DFT results

Calculations on orthorhombic Na3SbAs2I2 in Fmm2 with PBEsol yield an E_form of -0.44 eV/atom.

With PBE, we obtain for SnGeSeTe in R3m an electron effective mass of 0.34 m₀.